the elementary step cyclo[CCH(O)CH2CH2CCHCH2CH2]* + O* -> cyclo[CCH(O)CH2CH2CCHCHCH2]* + OH* on the Rh(100) surface was studied in harmonic transition-state theory on RPBE//rev-vdW-DF2 (remark: a lower path, on which other bonds change too, may exist), where its lg(kf/s⁻¹) at 200 °C, site-normalised, unit coverages equals -0.9, its lg(kf/s⁻¹) at 300 °C, site-normalised, unit coverages equals 1.6, its lg(kf/s⁻¹) at 400 °C, site-normalised, unit coverages equals 3.3 and its log10 of the site-normalized backward rate constant in s⁻¹ at unit coverages, 300 °C equals -3.6.
Within rev-vdW-DF2 on r²SCAN+rVV10 geometries, one Ar atom in amorphous SnO2 network (remark: not checked against measurements; a learned potential made the glass) is found to have a solution energy E_sol at the lowest-energy site (gas-phase reference, negative = bound, median over 5 simulation cells) of 2.17 eV.
Within r²SCAN+rVV10, the reaction Hf* + 4 F* + H2(g) → Hf vacancy + HfHF3(g) + HF(g) at a top Hf atom (originally bonded to 6 F; already out on the surface, 6.3 Å from its lattice site) on fluorinated monoclinic HfO2(-111), with 18.3 F per nm² (in a rebuilt form of the surface, 1.31 nm² cell) (remark: this method missed its lab check on which materials etch; the surface has many rebuilt forms, and lower ones may exist; the surface is metastable, as it has a lower form) is found to have a ΔE_overall per atom removed of 4.75 eV.
Within r²SCAN+rVV10, the band of the bend of CH bonded to two C and Zr (mixed with the rock of CH3 bonded to N; the 3rd highest in wavenumber of 6 such; 2 modes per cell) at the reacting site after the step O-SiMe3* + ZrCp(NMe2)3 → O-Zr(C5H5)(NMe2)2* + SiMe3(NMe2) (earlier: SiMe3(NMe2) binds at O-H and loses NMe2 as HNMe2) on hydroxylated α-cristobalite SiO2(101) (single silanols, 4.9 OH/nm²) (1.6 nm² cell) (remark: not checked against measurements; the product may have lower forms) is found to have an absolute IR intensity A per cell (E-field perpendicular to the surface) of 0.8 km/mol.
Within PBEsol on r²SCAN+rVV10 geometries, an orthorhombic (Pca2_1) Hf0.5Zr0.5O2(001) ferroelectric capacitor with Ti-terminated TiN(111) electrodes at zero bias (8 cation planes thick, ordered alloy, rock-salt TiN strained to fit the film, abrupt single-domain model, polarization counted from cubic fluorite, with W in place of the metal of the electrode's first plane at its top interface, polarized away from the top interface) (remark: not checked against measurements; the film became distorted at an interface; the reference film became distorted at an interface) is found to have a shift of the top interface's electron barrier from the unmodified interface's of 0.34 eV.
Vacancy-mediated Sn diffusion in cubic Mo3Si (space group No. 223) (on Mo's site, paired with a vacancy of Mo) was studied in RPBE on r²SCAN geometries (remark: not checked against measurements), where its vacancy–solute binding energy, positive for attraction equals 1.56 eV.
gaseous AlBr (name: aluminium monobromide) was studied in binary-encounter-Bethe (BEB) theory on G0W0 levels//ωB97X-D3(BJ) (remark: not checked against measurements), where its position of the maximum in the electron ionisation cross-section equals 52 eV.
Ir on Ti's site in rutile TiO2 (space group P42/mnm) (net spin 1 μB at charge 0 and 0 μB at charge -1) was studied in DD-r²SCAN (remark: depends on the cell's size), where its ΔQ (0/-1) equals 1.59 amu^½ Å and its largest shift in atomic position between the relaxed 0 and -1 charge states equals 0.09 Å.
Within rev-vdW-DF2, an ordered monolayer of the phosphonic acid C6H6F9O3P (R-PO(OH)2 → RPO3H* + ½ H2, R = 1H,1H,2H,2H-perfluorohexyl) on bare Ru(0001) (2.65 molecules per nm², 1 per cell) (remark: this kind of calculation missed its lab check; such tilts were far too large) is found to have an off-normal tilt of the molecular chains of 61 degrees.
Within DFT-HSE06, Ba_Hf–Vac_O in monoclinic HfO2 (space group No. 14) (on the O site with 3 Hf neighbours at a mean 2.08 Å, net spin 1 μB at charge +1 and 0 μB at charge 0) (remark: one charge is never the lowest (negative U); such energies were too low in their lab check) is found to have a vertical emission energy for radiative capture of an electron by the defect in charge state +1 of 3.62 eV.
Within r²SCAN-D4//ωB97X-D3(BJ), the gas-phase oxidative addition RhH(CO)3 + CH3OH → RhH2(CH3O)(CO)3 (remark: the same calculation in ωB97M-V missed its lab check on activation energies) is found to have an enthalpy of activation at 298 K (singlet pathway, from separated reactants) of 124.5 kJ/mol.
An Os_i center in hexagonal Ta2AlC (space group No. 194) was studied in RPBE on r²SCAN geometries (remark: not checked against measurements), where its heat of solution of Os from bulk osmium equals 1.69 eV.
The reaction Si-O + H2 → Si-H + H-O of one molecule with one Si-O bond in amorphous ZrSiO4 network (at one 1.67 Å bond picked for a low product, with the attacked Si bonded to 4 O, and the leaving O to 1 Si and 2 Zr at angles of 98° and 105° to the bond) was studied in r²SCAN+rVV10 (remark: not checked against measurements; a learned potential made the glass; the search is unsure in glasses with a metal), where its energy of the unreacted molecule adjacent to the bond vs. the isolated molecule and guest-free glass equals -0.09 eV.
Within r²SCAN+rVV10, the reaction Si-O + CH3OH → Si-OCH3 + H-O of one molecule with one Si-O bond in amorphous La2Si2O7 network (at one 1.62 Å bond picked for a low transition state, with the attacked Si bonded to 4 O, and the leaving O to 1 Si and 2 La at angles of 85° and 125° to the bond, with the molecule beside it, before it reacts) (remark: a learned potential made the glass; other bonds change too) is found to have a QTAIM charge of the attacked Si center of 3.20 e, an AIM charge on the departing oxygen atom of -1.56 e, a net atomic charge of the molecule's O from Bader analysis of -1.25 e and an atoms-in-molecules (AIM) net charge of the transferred hydrogen of 0.66 e.
A H_i center in rhombohedral ZnInGaO4 (space group No. 160) (ordered model, charge +1, no free-carrier scattering, 1e20 defects/cm³, 300 K, relaxation-time approximation) was studied in PBEsol (partly with r²SCAN force constants) + T-matrix and Boltzmann transport (remark: the same calculation in r2SCAN missed its lab check on dopants that give free carriers; the defect's scattering is probably a little low; the real, disordered material conducts heat much less well; rough, as an atom is too loosely held to be harmonic), where its MFP below which phonons contribute 50% of the lattice thermal conductivity equals 180 nm.
Within RPBE, a 6-atom In cluster on bare C54-TiSi2(001) (lowest form found, unreacted with the surface) (remark: the same calculation in r2SCAN+rVV10 missed its lab check; the thin slab distorts; the surface is metastable, as it has a lower form) is found to have an average binding energy per atom of the supported cluster, free-atom reference (positive = bound) of 2.12 eV.
Within PBE0-D3(BJ)/SMD//B3LYP-D4, the aqueous cleavage of the Si-Cl bond of Si(SiH3)3-Cl (a cluster model of silicon after a halogen's etch) by HF2⁻ (3 further explicit waters, etchant at 1 mol/L, associative path) (remark: this method missed its lab check; no saddle was found, so a constrained structure stands in for it) is found to have a ΔG(isolated reactants → transition state 2) for cleavage of the Si–Cl bond at 25 °C of -0.5 kJ/mol.
layered hexagonal ZnO co-doped with 4.17 cat% Li and 4.17 cat% B, held flat (stress-free, one quasi-random Zn44Li2B2O48 cell) was studied in DFT (LDA) (remark: not checked against measurements), where its energy difference from the wurtzite phase, E − E_wurtzite equals 139.0 meV per formula unit.
Within RPBE, W replacing Si at the coincidence-lattice interface between Ru(0001) and Si-terminated CoSi2(111) (one solute atom per 0.86 nm², matched at 7:13 surface cells, rotated by 5.2°, Ru strained by 2% and 2%) (remark: not checked against measurements; an idealized interface, with no sites tried inside the Ru) is found to have a lowest segregation energy, referenced to a substitutional site in bulk CoSi2 (negative values favour segregation) of -0.01 eV.
Within DFT-r2SCAN, an O atom (bonded to 1 In and 2 Ga; 2.82 Å from the defect) at interstitial H (charge -1; as H on metal; nearest metals Ga at 1.6 Å, In at 1.9 Å, Ga at 2.9 Å, In at 3.3 Å and Ga at 3.4 Å) in amorphous In-Ga-Zn oxide (In:Ga:Zn = 2:3:1) (remark: not checked against measurements; a learned potential made the glass; usually not the lowest form at this charge; includes a lasting rearrangement of the glass; without the cell's charged background, about 0.2 eV higher per unit of positive charge; with the core hole its sign may differ) is found to have an initial-state chemical shift of the O 1s binding energy from its mean in the defect-free film of -0.55 eV and an initial-state contribution to the O 1s binding energy shift, referenced to the same atom with no defect present of 0.06 eV.
Within LAK on r²SCAN geometries, Zn2SnO4 (P4122) with 6.25% Ce substitution for Zn (1.5×10²¹ cm⁻³) (periodic array of neutral dopants, site beside 4 O, at the undoped r2SCAN lattice, site symmetry 2, no spin-orbit coupling) (remark: not checked against measurements) is found to have a VBM energy of the doped crystal relative to the pristine VBM, after alignment at the host cores of -0.068 eV, a spectral weight retained by the valence band edge of 94 %, a fraction of the valence band edge state on cerium of 0.2 %, a valence-band-edge spin splitting ΔEv (minority − majority) of 0.001 eV, a CBM shift upon doping, with host-core alignment of 0.093 eV and an unfolded spectral weight of the conduction band minimum of 90 %.
An O atom (bonded to 1 Ga and 2 Zn; 3.04 Å from the defect) at an O vacancy with one H 3.9 Å away (charge -1; as H on metal; the missing O was bonded to 2 Ga and 1 Zn; the metals nearest to the vacant site are Zn at 1.2 Å, Ga at 1.8 Å, Ga at 2.2 Å, Zn at 3.1 Å and Zn at 3.6 Å) in amorphous In-Ga-Zn-O (In:Ga:Zn = 1:3:2) was studied in LAK on r²SCAN geometries (remark: such values missed their lab check; a learned potential made the glass; metals trap two of the electrons, and in HSE06 such forms are almost never as stable as charge +1; includes a lasting rearrangement of the glass), where its ¹⁷O quadrupole coupling C_Q (eQV_zz/h) equals 3.93 MHz.
Within DFT-r2SCAN, C-doped GaP (F-43m, 7.7×10²⁰ cm⁻³, 3.12% of P sites substituted) (periodic array of neutral dopants, at the undoped r2SCAN lattice, no spin-orbit coupling) (remark: the same calculation in HSE06 missed its lab check) is found to have an optical (conductivity) effective mass of holes of 0.467 m_e and an unscreened Drude plasma energy of 1.51 eV.
outward diffusion of O at the Ir(111) surface (the most weakly bound atom of an adsorbed layer of 5.2 O atoms/nm² (3 per cell), with the others left on the surface, from its most stable site 2.15 to 4.3 Å deep to that up to 2.15 Å deep) was studied in rev-vdW-DF2 (remark: not checked against measurements; not the effective barrier, as the route passes a lower minimum that would trap the atom), where its saddle-point energy relative to the initial site, ZPE not included equals 1.85 eV.